Simulation summary

Zn7SeTe6 [R3m] by PBEsol -> bulk modulus K 52 GPa
HfZn3Ga3 [R-3m, no. 166] by PET-MAD-S 1.6 (machine-learned potential) -> bulk modulus K 84 GPa
W2C [R-3m] by r²SCAN -> calculated density 17.00 g/cm³, average nearest-neighbor distance ⟨dNN⟩ 2.127 angstrom, lattice parameter a 2.954 angstrom, c 14.72 angstrom, ⟨dNN⟩ (W site, 3-fold coordination) 2.127 angstrom; vs measured: W2C (hexagonal): density = 17.2 g/cm³ (theoretical density)
SrO4 [C2/c, no. 15] by PBEsol -> volume 12 Å3/atom
CdBr2 [Fm-3m, no. 225] by optB88-vdW (remark: doubtful: it includes the strain energy of another functional's geometry) -> formation energy from the elements -0.9 eV per atom; vs measured: CdBr2 (R-3m): formation enthalpy = -316.2 kJ/mol (298 K)
ZrTa2Si2 [P4/mbm, no. 127] by BEEF-vdW -> calculated band-gap energy 0.0 eV
MgZr [P-3m1] by r²SCAN -> lattice parameter a 3.216 angstrom, c 10.40 angstrom, calculated density 4.120 g/cm³, average nearest-neighbor distance ⟨dNN⟩ 3.147 angstrom
Sn2CSi [P-6m2, no. 187] by PBEsol -> volume 21 Å3/atom
Ga4NP2Bi [R3m, no. 160] by PBEsol -> frequency of the lowest Γ-point optical mode (negative values denote imaginary frequencies) 11.43 cm-1
CuInSn [R-3m] by PBEsol -> formation energy from the elements 0.0 eV per atom
Pt3Pd2 [P-3m1], on the lattice of Pt3Au2 by PBEsol+DMFT -> largest local d moment surviving at long times in the paramagnet 0.118 Bohr magnetons, largest equal-time local magnetic moment of any d shell 0.745 Bohr magnetons, effective mass enhancement 1.089
ordered TaCuSiAs0.5P0.5 [P4mm, no. 99], in the unit cell of Zr2Cu2Si2AsP by HSE06 -> D(E) averaged from about 0.2 eV below to about 0.2 eV above EF 0.307 states/eV per atom
V3Mo3Al2C4 [P-3m1, no. 164] by HISS -> calculated band-gap energy 0.0 eV
CTe2 [R-3c] by optPBE-vdW (remark: without LO-TO splitting) -> highest-frequency Γ mode without LO–TO splitting 1087 cm-1
ordered MnCo2Al1.5In1.5 [I4/mmm, no. 139] by MACE-MPA-0 (machine-learned potential) -> C44 87.70 GPa, νH 0.318, polycrystalline longitudinal sound velocity 5.190 km/s, polycrystalline shear wave velocity 2.679 km/s, Debye temperature from elastic wave velocities 368.8 K
Ni5Sn [C2/m, no. 12] by PBEsol -> formation energy from the elements -0.1 eV per atom
AgSnGaF6 [P312, no. 149], in the unit cell of NaSnGaF6 by PBEsol -> frequency of the lowest Γ-point optical mode (negative values denote imaginary frequencies) -65.98 cm-1, orientationally averaged electronic relative permittivity εr,∞ 3.257, directionally averaged long-wavelength refractive index 1.805, birefringence (ne − no) 0.000
Rb2CuBr3Cl [Amm2, no. 38] by r²SCAN (remark: not the ground state) -> formation energy from the elements -1.5 eV per atom
LiNbO3-type ZnTiO3 [R3c, no. 161], uniaxial [0001] strain of -4.5%, laterally clamped by r2SCAN+D3(BJ)-ATM -> frequency of the lowest Γ-point optical mode (negative values denote imaginary frequencies) 135.7 cm-1, orientationally averaged electronic relative permittivity εr,∞ 5.693, directionally averaged long-wavelength refractive index 2.386, birefringence (ne − no) -0.152
CoAgTe4 [P2/m], at 1 GPa by HSE06 -> volume 25 Å3/atom
Ag2MgGeSe2Te2 [C2, no. 5] by LDA -> formation energy from the elements -0.3 eV per atom
ordered Ta1.75Nb0.25Mo [I4/mmm, no. 139] by r²SCAN -> D(E) averaged from about 0.4 eV below to about 0.4 eV above EF 0.906 states/eV per atom, highest Γ-point phonon frequency of the simulation cell 230.5 cm-1, energy of mixing ΔE_mix (reference states: Ta2Mo and Nb2Mo, both in space group P4/mmm) 4.817 meV per atom
TaRhNi2 [I4/mmm, no. 139] by PBEsol -> bulk modulus K 257 GPa
SrVO2 [R-3m] by HSE06 (remark: not the ground state) -> total magnetic moment per atom 0.8 μB per atom